Relaxed structures from a DFT study of the reaction Ga(CH3)3(g) → Ga(CH3)2* + CH3* (dissociative adsorption; Ga(CH3)2 goes to the N atom and CH3 to the In atom) at two bonded surface atoms (bare In and bare N) on clean GaN(10-10)

They can include metastable forms and reference structures, such as a clean host or a free molecule. Learned potentials proposed many of the starting structures, and made any amorphous part.

A slab (C3Ga48H25InN48), relaxed in r2SCAN+rVV10 with the first 48 atoms held:
125
Lattice="12.7076 0 0 0 10.3482 0 0 0 25" pbc="T T F"
H 0 4.658 6
H 3.177 4.658 6
H 6.354 4.658 6
H 9.531 4.658 6
H 0 9.832 6
H 3.177 9.832 6
H 6.354 9.832 6
H 9.531 9.832 6
H 0 2.281 6.529
H 3.177 2.281 6.529
H 6.354 2.281 6.529
H 9.531 2.281 6.529
H 0 7.455 6.529
H 3.177 7.455 6.529
H 6.354 7.455 6.529
H 9.531 7.455 6.529
Ga 0 0 7.483
Ga 3.177 0 7.483
Ga 6.354 0 7.483
Ga 9.531 0 7.483
N 0 1.949 7.483
N 3.177 1.949 7.483
N 6.354 1.949 7.483
N 9.531 1.949 7.483
Ga 0 5.174 7.483
Ga 3.177 5.174 7.483
Ga 6.354 5.174 7.483
Ga 9.531 5.174 7.483
N 0 7.123 7.483
N 3.177 7.123 7.483
N 6.354 7.123 7.483
N 9.531 7.123 7.483
Ga 1.589 2.587 8.4
Ga 4.765 2.587 8.4
Ga 7.942 2.587 8.4
Ga 11.119 2.587 8.4
N 1.589 4.536 8.4
N 4.765 4.536 8.4
N 7.942 4.536 8.4
N 11.119 4.536 8.4
Ga 1.589 7.761 8.4
Ga 4.765 7.761 8.4
Ga 7.942 7.761 8.4
Ga 11.119 7.761 8.4
N 1.589 9.71 8.4
N 4.765 9.71 8.4
N 7.942 9.71 8.4
N 11.119 9.71 8.4
N 1.592 1.929 10.221
N 4.765 1.927 10.225
N 7.939 1.929 10.221
N 11.119 1.919 10.214
Ga 1.589 5.131 10.246
Ga 4.765 5.14 10.237
Ga 7.942 5.131 10.246
Ga 11.119 5.136 10.245
N 1.588 7.093 10.218
N 4.766 7.1 10.215
N 7.943 7.093 10.219
N 11.119 7.1 10.228
Ga 1.585 10.312 10.243
Ga 4.765 10.311 10.243
Ga 7.945 10.312 10.243
Ga 11.119 10.3 10.248
Ga 3.185 2.578 11.129
Ga 6.346 2.579 11.129
Ga 9.535 2.582 11.099
Ga 12.704 2.582 11.099
Ga 0.006 7.758 11.118
Ga 3.175 7.768 11.101
Ga 6.356 7.768 11.102
Ga 9.525 7.758 11.118
N -0.001 4.52 11.164
N 3.19 4.519 11.171
N 6.341 4.519 11.172
N 9.531 4.52 11.164
N 0.002 9.693 11.164
N 3.175 9.699 11.151
N 6.356 9.699 11.151
N 9.529 9.693 11.164
N 3.105 1.878 12.986
N 6.425 1.878 12.986
N 9.557 1.892 12.985
N 12.681 1.892 12.985
Ga 3.157 5.172 13.044
Ga 6.374 5.172 13.045
N 0.007 7.076 13.011
N 3.175 7.111 12.969
N 6.356 7.111 12.97
N 9.524 7.076 13.011
Ga 9.535 5.134 13.087
Ga 12.704 5.134 13.087
Ga -0.001 10.292 13.092
Ga 3.154 10.286 13.069
Ga 6.377 10.286 13.069
Ga 9.532 10.293 13.092
Ga 1.545 2.715 13.612
Ga 7.985 2.715 13.612
Ga 11.119 2.725 13.635
Ga 11.119 7.888 13.647
Ga 1.595 7.886 13.692
Ga 4.765 7.906 13.668
Ga 7.937 7.887 13.691
N 1.596 4.504 13.87
N 7.935 4.504 13.871
N 11.119 4.515 13.9
N 1.581 9.685 13.909
N 4.765 9.72 13.887
N 7.949 9.685 13.909
N 11.119 9.678 13.897
In 4.765 2.642 14.028
N 4.765 4.726 13.982
H 2.253 6.128 15.642
H 7.277 6.107 15.661
Ga 4.761 5.452 15.889
H 3.237 7.62 15.906
H 6.301 7.605 15.914
C 6.423 6.548 16.187
C 3.106 6.564 16.175
H 3.828 3.101 16.309
H 5.653 3.084 16.311
C 4.744 3.595 16.683
H 2.857 6.566 17.24
H 6.663 6.552 17.255
H 4.743 3.413 17.761

A slab (C3Ga48H25InN48), relaxed in r2SCAN+rVV10 with the first 48 atoms held:
125
Lattice="12.7076 0 0 0 10.3482 0 0 0 25" pbc="T T F"
H 0 4.658 6
H 3.177 4.658 6
H 6.354 4.658 6
H 9.531 4.658 6
H 0 9.832 6
H 3.177 9.832 6
H 6.354 9.832 6
H 9.531 9.832 6
H 0 2.281 6.529
H 3.177 2.281 6.529
H 6.354 2.281 6.529
H 9.531 2.281 6.529
H 0 7.455 6.529
H 3.177 7.455 6.529
H 6.354 7.455 6.529
H 9.531 7.455 6.529
Ga 0 0 7.483
Ga 3.177 0 7.483
Ga 6.354 0 7.483
Ga 9.531 0 7.483
N 0 1.949 7.483
N 3.177 1.949 7.483
N 6.354 1.949 7.483
N 9.531 1.949 7.483
Ga 0 5.174 7.483
Ga 3.177 5.174 7.483
Ga 6.354 5.174 7.483
Ga 9.531 5.174 7.483
N 0 7.123 7.483
N 3.177 7.123 7.483
N 6.354 7.123 7.483
N 9.531 7.123 7.483
Ga 1.589 2.587 8.4
Ga 4.765 2.587 8.4
Ga 7.942 2.587 8.4
Ga 11.119 2.587 8.4
N 1.589 4.536 8.4
N 4.765 4.536 8.4
N 7.942 4.536 8.4
N 11.119 4.536 8.4
Ga 1.589 7.761 8.4
Ga 4.765 7.761 8.4
Ga 7.942 7.761 8.4
Ga 11.119 7.761 8.4
N 1.589 9.71 8.4
N 4.765 9.71 8.4
N 7.942 9.71 8.4
N 11.119 9.71 8.4
N 1.59 1.928 10.218
N 4.765 1.927 10.229
N 7.942 1.928 10.217
N 11.12 1.922 10.216
Ga 1.592 5.132 10.249
Ga 4.765 5.135 10.241
Ga 7.937 5.132 10.25
Ga 11.118 5.135 10.24
N 1.595 7.096 10.224
N 4.765 7.094 10.218
N 7.937 7.095 10.223
N 11.119 7.099 10.218
Ga 1.587 10.311 10.241
Ga 4.766 10.309 10.243
Ga 7.945 10.311 10.241
Ga 11.119 10.307 10.246
Ga 3.179 2.584 11.127
Ga 6.353 2.584 11.125
Ga 9.533 2.582 11.102
Ga 12.706 2.582 11.103
Ga 0.002 7.765 11.101
Ga 3.188 7.757 11.12
Ga 6.344 7.756 11.118
Ga 9.529 7.765 11.101
N 3.175 9.689 11.147
N 6.356 9.688 11.146
N 3.191 4.525 11.182
N 6.339 4.524 11.184
N 9.531 4.519 11.155
N 12.706 4.519 11.154
N 0.001 9.7 11.164
N 9.53 9.699 11.164
N 3.067 1.868 12.969
N 6.468 1.867 12.963
N 9.555 1.903 12.994
N 12.685 1.903 12.994
N 3.2 7.109 13.013
N 6.333 7.107 13.01
N 9.537 7.079 12.985
N 12.701 7.08 12.985
Ga 9.537 5.14 13.069
Ga 12.698 5.141 13.067
Ga 3.174 5.157 13.076
Ga 6.353 5.155 13.08
Ga 3.144 10.282 13.053
Ga 6.388 10.282 13.05
Ga 9.534 10.304 13.093
Ga 12.706 10.305 13.094
Ga 1.542 2.741 13.635
Ga 7.99 2.74 13.633
Ga 11.12 2.735 13.639
Ga 1.582 7.884 13.634
Ga 7.95 7.884 13.633
Ga 11.119 7.9 13.633
Ga 4.768 7.933 13.776
N 1.582 4.536 13.865
N 7.945 4.535 13.871
N 11.118 4.526 13.891
N 1.579 9.671 13.9
N 7.953 9.67 13.9
N 11.12 9.687 13.899
N 4.767 9.773 13.884
In 4.771 2.535 13.98
N 4.76 4.613 13.999
H 3.911 7.124 15.719
H 5.735 7.083 15.701
Ga 4.75 4.749 16.053
H 6.294 2.594 16.196
C 4.821 6.743 16.212
H 3.056 2.75 16.256
H 7.281 4.049 16.343
H 2.177 4.269 16.406
C 6.316 3.621 16.612
C 3.112 3.776 16.664
H 4.837 7.223 17.192
H 6.274 3.466 17.695
H 3.165 3.64 17.748
